First-principles data

[r2SCAN+rVV10] a-S-Sb-Ge (36 at.% Sb and 22 at.% Ge, balance S) (remark: a learned potential made the glass; this method failed its lab check; its conductivities tend to be low): Allen-Feldman thermal conductivity at 300 K = 0.175 W/(m K), thermal diffusivity at 300 K = 0.125 mm²/s
[r2SCAN+rVV10] amorphous aluminum titanium zirconium hafnium oxide (Al0.29Ti0.27Zr0.25Hf0.19O1.855) (remark: a learned potential made the glass; this method failed its lab check; its conductivities tend to be low): Allen-Feldman thermal conductivity at 300 K = 1.01 W/(m K), thermal diffusivity at 300 K = 0.396 mm²/s
[r2SCAN+rVV10] a-IGTO (Sn:Ga:In = 53:25:22) (remark: a learned potential made the glass; this method failed its lab check; its conductivities tend to be low): Allen-Feldman thermal conductivity at 300 K = 0.828 W/(m K), thermal diffusivity at 300 K = 0.333 mm²/s
[r2SCAN+rVV10] amorphous In20Te80 (remark: a learned potential made the glass; this method failed its lab check; its conductivities tend to be low): Allen-Feldman thermal conductivity at 300 K = 0.129 W/(m K), thermal diffusivity at 300 K = 0.115 mm²/s
[r2SCAN+rVV10] a-Si42.4O2.9N54.7 (remark: a learned potential made the glass; this method failed its lab check; its conductivities tend to be low): Allen-Feldman thermal conductivity at 300 K = 1.49 W/(m K), thermal diffusivity at 300 K = 0.716 mm²/s
[r2SCAN+rVV10] a-Se-Ge-As (17 at.% Ge and 8 at.% As, balance Se) (remark: a learned potential made the glass; this method failed its lab check; its conductivities tend to be low): Allen-Feldman thermal conductivity at 300 K = 0.132 W/(m K), thermal diffusivity at 300 K = 0.104 mm²/s
[r2SCAN+rVV10] amorphous hafnium aluminum zirconium lanthanum oxide (Hf0.6Al0.16Zr0.16La0.08O1.88) (remark: a learned potential made the glass; this method failed its lab check; its conductivities tend to be low): Allen-Feldman thermal conductivity at 300 K = 0.828 W/(m K), thermal diffusivity at 300 K = 0.334 mm²/s
[r2SCAN+rVV10] a-Si40.3Zr2.1O2.9N54.7 (remark: a learned potential made the glass; this method failed its lab check; its conductivities tend to be low): Allen-Feldman thermal conductivity at 300 K = 1.33 W/(m K), thermal diffusivity at 300 K = 0.641 mm²/s
[r2SCAN+rVV10] a-Se-As-Te (30 at.% As and 25 at.% Te, balance Se) (remark: a learned potential made the glass; this method failed its lab check; its conductivities tend to be low): Allen-Feldman thermal conductivity at 300 K = 0.136 W/(m K), thermal diffusivity at 300 K = 0.107 mm²/s
[r2SCAN+rVV10] amorphous Y2O3/Al2O3-doped SiO2 (10.5 mol% Y2O3 and 5.8 mol% Al2O3) (remark: a learned potential made the glass; this method failed its lab check; its conductivities tend to be low): Allen-Feldman thermal conductivity at 300 K = 0.797 W/(m K), thermal diffusivity at 300 K = 0.430 mm²/s
[r2SCAN+rVV10] a-Zn-Ga-O (cation ratio Zn:Ga = 76:24) (remark: a learned potential made the glass; this method failed its lab check; its conductivities tend to be low): Allen-Feldman thermal conductivity at 300 K = 0.773 W/(m K), thermal diffusivity at 300 K = 0.290 mm²/s
[r2SCAN+rVV10] a-Se-Sb-Te (25 at.% Sb and 21 at.% Te, balance Se) (remark: a learned potential made the glass; this method failed its lab check; its conductivities tend to be low): Allen-Feldman thermal conductivity at 300 K = 0.170 W/(m K), thermal diffusivity at 300 K = 0.133 mm²/s
[r2SCAN+rVV10] amorphous lanthanum strontium zirconium oxide (La0.4Sr0.36Zr0.24O1.44) (remark: a learned potential made the glass; this method failed its lab check; its conductivities tend to be low): Allen-Feldman thermal conductivity at 300 K = 0.724 W/(m K), thermal diffusivity at 300 K = 0.345 mm²/s
[r2SCAN+rVV10] a-La27.6Al14.2O48.8N9.3 (remark: a learned potential made the glass; this method failed its lab check; its conductivities tend to be low): Allen-Feldman thermal conductivity at 300 K = 0.728 W/(m K), thermal diffusivity at 300 K = 0.347 mm²/s
[r2SCAN+rVV10] a-Te-Sb-Ge (37 at.% Sb and 23 at.% Ge, balance Te) (remark: a learned potential made the glass; this method failed its lab check; its conductivities tend to be low): Allen-Feldman thermal conductivity at 300 K = 0.161 W/(m K), thermal diffusivity at 300 K = 0.129 mm²/s
[r2SCAN+rVV10] a-Te-As-S-Ge (30 at.% As, 16 at.% S and 11 at.% Ge, balance Te) (remark: a learned potential made the glass; this method failed its lab check; its conductivities tend to be low): Allen-Feldman thermal conductivity at 300 K = 0.130 W/(m K), thermal diffusivity at 300 K = 0.103 mm²/s